First-principles data

PBE0-D3(BJ) predicts that the gas-phase reaction GaEtCl2 → GaHCl2 + C2H4 has an absolute value of the TS imaginary frequency of 805 cm-1, a C-H distance of the breaking bond at the TS of 1.695 angstrom, a Ga-C distance of the breaking bond at the TS of 2.086 angstrom and an interatomic distance between gallium and hydrogen in the transition state, for the bond that forms of 1.660 angstrom.
GGA-PBEsol gives Co at a substitutional site (CoAg) in cubic elemental silver (Fm-3m) (remark: this method missed its lab check) an isotropic elastic dipole (positive for lattice expansion) of -4.0 eV.
rev-vdW-DF2 predicts that (CH2)_Se in free-standing monolayer 2H-WSe2 (remark: not checked against measurements) has a formation energy when neutral (from graphite, H2 gas and solid Se) of 1.71 eV.
transition-state theory on r2SCAN+rVV10 predicts that the reaction [C4H6O2]H* + RuO4 → [C4H6O2]ORuO2(OH)* at a full inhibitor layer of butanoic acid (bound by nPrCOOH + OH* → C4H7O2* + H2O; 0.7 per nm²) on methylated amorphous SiO2 with 2.8 × 10¹⁴ Si-CH3/cm² and 1.4 × 10¹⁴ OH/cm² (SiOCH model) (cell footprint 1.45 nm², gas pressure set to 10 Pa) (remark: not checked against measurements; one patch of a glass that a learned potential made; the slab may have a lower form; with estimated vibrations) has an Arrhenius activation energy at 250 °C, relative to the adsorbed state of 0.90 eV, a log10(ν / s⁻¹) of the reaction out of the adsorbed state at 250 °C of 12.2, a log10 of the surface reaction rate constant relative to the adsorbed state, k in s⁻¹, T = 250 °C of 3.5, a log10 of the back-reaction rate constant in s⁻¹ at 250 °C of -0.3 and a log10(forward TOF / s⁻¹) at 250 °C, without the back reaction of -4.3.
ωB97M-V//ωB97X-D3(BJ) gives the unimolecular decomposition of the free ReO2Cl cation to O + ReOCl⁺ (remark: not checked against measurements) an energy change on dissociation at 0 K of 5.76 eV.
scalar-relativistic MP2 predicts that a neutral S atom interacting with a neutral Ta atom in vacuum (b = 0 trajectory on the lowest electronic state found, as a function of relative translational energy) (remark: not checked against measurements; lacks spin-orbit coupling, which matters here) has a distance of closest approach at 1 eV of 1.626 angstrom, a distance of closest approach at 3 eV of 1.582 angstrom, a distance of closest approach at 10 eV of 1.473 angstrom, a distance of closest approach at 30 eV of 1.302 angstrom and a distance of closest approach at 300 eV of 0.811 angstrom.
r2SCAN+rVV10 predicts that NO adsorbed on a bare NiSi(010) slab, Pnma convention with the shortest lattice constant along b (molecularly adsorbed at 0.89 per nm²) (remark: not checked against measurements; the thin slab distorts; the surface is metastable, as it has a lower form; at best metastable, as a reacted form is lower in r2SCAN+rVV10) has a binding energy to the surface (negative if bound) of -2.67 eV.
RPBE on rescaled r2SCAN geometries (VASP) predicts that substitutional Si on the Sc sublattice at an anti-phase boundary on (111) in cubic scandium trialuminide (Pm-3m) (one half-crystal displaced by 1/2[1-10] relative to the other) (remark: not checked against measurements; the reference site may not be converged) has a segregation energy at the site closest to the fault plane (negative = bound) of -0.844 eV.
DFT-LDA predicts that SrTiO3 crystallized in a perovskite lattice ((001) film clamped to the lattice of BaSnO3, space group Ima2, pseudocubic axes a ≤ b) (remark: the same calculation in r2SCAN+rVV10 missed its lab check; the cell is polar, so this may be a frozen ferroelectric's response; r2SCAN+rVV10 missed a lab check of how strain shifts anatase's soft mode; omits the quantum motion that keeps real SrTiO3 non-polar) has a frequency of the a-polarised soft phonon of 89 cm-1, a soft-mode frequency ω_s in the b direction of 89 cm-1, a c-axis soft-mode frequency of 72 cm-1, a soft-mode fraction of the ionic dielectric constant along a of 0.25, a relative weight of the soft mode in the phonon part of the permittivity (E ∥ b) of 0.25 and a fraction of the c-axis ionic permittivity due to the soft mode of 0.18.
r²SCAN predicts that ordered Ga-for-Al substitution (1 per 2 Al sites) in aluminum nitride (P63mc) (B4 (wurtzite) lattice, electrically neutral P3m1 cell of AlGaN2, layered ordering with all-Ga (0001) planes, [-12-10] shear deformation on (10-10), all other stresses held at zero) has a bond distance r_Al–N (bond with the largest elongation, shear strain 0%) of 1.904 angstrom, a bond distance r_Al–N (bond with the largest elongation, shear strain 1.4%) of 1.907 angstrom, a bond distance r_Al–N (bond with the largest elongation, shear strain 3.5%) of 1.912 angstrom, a bond distance r_Al–N (bond with the largest elongation, shear strain 7%) of 1.920 angstrom, a bond distance r_Al–N (bond with the largest elongation, shear strain 10.5%) of 1.929 angstrom and a bond distance r_Al–N (bond with the largest elongation, shear strain 14%) of 1.937 angstrom.
rev-vdW-DF2 predicts that cyclo[CH2CH2CH2CH2CH]_ads → cyclo[CH2CH2CH2CHCH]_ads + H_ads at the rhodium (111) surface (remark: not checked against measurements) has a reaction energy for separately adsorbed reactants and products of -0.49 eV.
HSE06-D3(BJ)//r2SCAN+rVV10 predicts that the reaction Zn* + F* + SiCl4(g) → ZnCl* + SiFCl3(g) at a top Zn atom (originally bonded to 5 F) on ZnF2(110) (1.65 nm² cell) (remark: not checked against measurements) has a reaction energy of the ligand's uptake of -0.74 eV.
r2SCAN+rVV10 gives a parallel bilayer of InSe sliding from AbbA BccB to AbbA CaaC stacking (under a vertical pressure of 8 GPa, sites lettered from the bottom, anions in capitals) (remark: not checked against measurements) an a (fixed at the monolayer value) of 4.005 angstrom, a change in the vacuum-to-vacuum electric potential difference, top minus bottom of 0.9 mV, a 2D switchable OOP polarization (half the absolute change in dipole moment per area) of 0.004 pC/m, an energy barrier for interlayer sliding of 108.93 meV per unit cell, an areal sliding energy barrier of 7.842 meV/Å^2 and an interlayer shear strength of 1746 MPa.
rev-vdW-DF2 predicts that the reaction AlH3(N(CH3)3)* → AlH2(N(CH3)3)* + H* on Al-terminated RuAl(100) precovered with 14.9 Al per nm² (slab area 1.07 × 10⁻¹⁴ cm² per cell) (remark: this method missed its lab check on clean surfaces' barriers; the layer is metastable) has an apparent activation barrier, referenced to the gas-phase reactant of -0.95 eV and an E_TS(covered) − E_TS(clean), both relative to the gas phase of 0.28 eV.
transition-state theory on r2SCAN+rVV10 predicts that the reaction [C5H7O2]* + Ru(tmm)(CO)3 → [C5H7O2]Ru(tmm)(CO)2* + CO (Ru(tmm)(CO)3 = tricarbonyl(trimethylenemethane)ruthenium) at a full inhibitor layer of acetylacetone (enol) (bound by Hacac → C5H7O2* + ½ H2; 3.4 per nm²) on pristine (100) surface of TiN (cell footprint 1.78 nm², gas pressure set to 10 Pa) (remark: not checked against measurements; from a constrained structure, not a true saddle; its electronic state is in doubt; with estimated vibrations) has a log10(ν / s⁻¹) of the reaction out of the adsorbed state at 250 °C of 11.3 and a log10 of the surface reaction rate constant relative to the adsorbed state, k in s⁻¹, T = 250 °C of -37.5.
harmonic transition-state theory on r2SCAN+rVV10//rev-vdW-DF2 predicts that the reaction Co(tmeda)Cl2* + SiCl3* → Co(tmeda)Cl* + SiCl4* on Si-terminated CoSi2(111) (tmeda: tetramethylethylenediamine) (remark: the same calculation in rev-vdW-DF2 missed its lab check on barriers; close to its periodic image, so may depend on the cell's size; further bonds break past the saddle) has a log10 of the site-normalized forward rate constant in s⁻¹ at unit coverages, 200 °C of 5.6, a log10 of the site-normalized forward rate constant in s⁻¹ at unit coverages, 300 °C of 6.7, a log10 of the site-normalized forward rate constant in s⁻¹ at unit coverages, 400 °C of 7.5 and a log10 of the reverse rate constant in s⁻¹ at 300 °C, per site at unit coverages of 13.1.
optB88-vdW on rev-vdW-DF2 geometries predicts that an ordered monolayer of the thiol C6H5F9S (R-SH → RS* + ½ H2, R = 1H,1H,2H,2H-perfluorohexyl) on pristine (110) facet of W (3.54 molecules/nm², 1 per cell) (remark: not checked against measurements; noisy by about 0.05 eV) has a surface work function prior to functionalisation of 5.06 eV.
a collision-limit estimate on r2SCAN-D4//PBE0-D3(BJ) predicts that the gas-phase reaction Ga(acnac)3 → Ga(acnac)2 + acnac (acnac: 4-methylamino-3-penten-2-onato) (remark: not checked against measurements; the program warned about an electronic state) has a maximum possible log10 k∞ at 200 °C, k∞ in s⁻¹ of -14.3, a maximum possible log10 k∞ at 300 °C, k∞ in s⁻¹ of -7.9 and a maximum possible log10 k∞ at 400 °C, k∞ in s⁻¹ of -3.5.
LAK on r2SCAN geometries predicts that a Zn atom (bonded to 4 O at 1.88 to 2.05 Å) in amorphous mixed oxide of indium, gallium and zinc in the atomic proportions 1:3:2 (sample 4, generated by quenching, no defect introduced) (remark: such values missed their lab check; a learned potential made the glass) has a C_Q(⁶⁷Zn) of -21.2 MHz.
r²SCAN predicts that an O atom (of a hydroxyl; neighbours In at 2.30 Å (which has 6 O), In at 2.33 Å (5 O), In at 2.33 Å (5 O); H at 0.971 Å; 0.97 Å from the defect) at interstitial H (charge -1; as a hydroxyl; nearest metals Zn at 2.5 Å, In at 2.7 Å, In at 2.7 Å, In at 2.9 Å and Ga at 3.1 Å) in amorphous mixed oxide of indium, gallium and zinc in the atomic proportions 4:2:3 (remark: not checked against measurements; a learned potential made the glass; it may ionize in a larger cell; metals trap two of the electrons, and in HSE06 such forms are almost never as stable as charge +1; without the cell's charged background, about 0.2 eV higher per unit of positive charge; with the core hole its sign may differ) has an initial-state contribution to the O 1s binding energy shift from the average over O atoms in the defect-free film of 0.55 eV and an initial-state O 1s core-level shift (CLS) from the same atom's binding energy in the pristine structure of 0.80 eV.
rev-vdW-DF2 predicts that H transfer to the surface, AlH3(N(CH3)3)* → AlH2(N(CH3)3)* + H*, on Ru(0001) (remark: it probably has a faster way to split) has a length of the breaking Al-H bond in the transition state of 2.52 angstrom, a TS imaginary mode frequency with a frozen slab (absolute value) of 435 cm-1, a net QTAIM charge on the adsorbate in the transition state of 0.90 e and a ZPE correction to E_a,fwd of -0.07 eV.
PBE0-D3(BJ)//ωB97X-D3(BJ) predicts that the gas-phase dissociative ionization e⁻ + GaH3(AsH3) → GaH3⁺ (as loosely held pieces) + AsH3 + 2 e⁻ (remark: not checked against measurements) has a thermodynamic threshold (T = 0 K) of 10.52 eV.
ωB97M-V//ωB97X-D3(BJ) predicts that the unimolecular decomposition of the free SiHFBrI cation to Br + SiHFI⁺ (remark: not checked against measurements) has an energy change on dissociation at 0 K of 1.76 eV.
ωB97X-D3(BJ) predicts that gaseous Ru(C4H6)(CO)2⁻ (doublet, anion of: (butadiene)dicarbonylruthenium) has a zero-point energy of 2.821 eV.